VFe2Al (space group Immm), Zn substituting for Fe, under +2% of biaxial strain in the (110) plane, 25% Zn; WC; calculated highest occupied to lowest unoccupied eigenvalue gap 0.000 eV
TiTaGe2Si2 (space group C2, No. 5), (100)-oriented surface, 8.5 Å film; DFT (PBEsol); DOS within ~0.2 eV of EF 0.587 states/eV per atom